formula  space group  case  functional  remark  ΔH_f [eV per atom]
Ga6AlNSb6  Imm2  -  DFT (LDA)  doubtful: it includes the strain energy of another functional's geometry  -0.12
Au3In3S3Te2Se  Cm  -  vdW-DF3-opt2  doubtful: it includes the strain energy of another functional's geometry  -0.20
SnAuPd  F-43m, No. 216  -  RPA@r2SCAN  -  -0.10
Na2Hg2AsP  P-4m2  -  DFT-PBEsol  -  -0.19
SmFeSi  P4/nmm  -  DFT-PBEsol  -  -0.56
Sn2Si2CGe3  Cmm2, No. 35  -  SOGGA  -  0.31
InCu3CaS4  Ama2, No. 40  -  PET-OMat-S (machine-learned potential)  -  -0.67
Zr4Sr3BaO12  Amm2, No. 38  -  BLYP  doubtful: it includes the strain energy of another functional's geometry  -3.51
VTiAs  P-62m, No. 189  -  MACE-MPA-0 (machine-learned potential)  -  -0.72
Rb3AlF6  I4/mmm  -  rSCAN  doubtful: it includes the strain energy of another functional's geometry  -3.32
Ge6Se5  C2/m, No. 12  -  DFT-PBEsol  -  -0.06
YCrRh6  P4/mmm  -  MACE-MPA-0 (machine-learned potential)  -  -0.27
NiCr3P4  P-1, No. 2  -  MS-B86bl  not the ground state; doubtful: it includes the strain energy of another functional's geometry  -0.42
W3VS4Te4  P3m1, No. 156  -  PET-OMat-S (machine-learned potential)  doubtful: it includes the strain energy of another functional's geometry  -0.27
Hg4PbZnS2Se4  Cm, No. 8  -  DFT-HSE06  -  -0.38
Zn2Ir2NbTiMg2  P-4m2, No. 115  -  r2SCAN+SOC  -  -0.44
Y3Se4  R-3m, No. 166  -  rVV10  -  -1.79
TaNi2Al5  I4/mmm  -  DFT-r2SCAN  -  -0.50
As5P3  P1, No. 1  P1 ordering, 42% unlike pairs  SOGGA  doubtful: it includes the strain energy of another functional's geometry  0.09
Rb2TiClBr5  I4mm  -  optB88-vdW  -  -1.89
GaMoO4  Cmmm, No. 65  -  DFT-r2SCAN  -  -2.08
Fe5Ni4Si3  Imm2  Imm2 order with 50% unlike pairs  DFT-HSE06  doubtful: it includes the strain energy of another functional's geometry  -0.21
W3NbS2Se6  P-6m2, No. 187  -  HSE06+D3(BJ)  doubtful: it includes the strain energy of another functional's geometry  -0.75
Al6CuAgCo2  P3m1, No. 156  -  DFT-r2SCAN  -  -0.27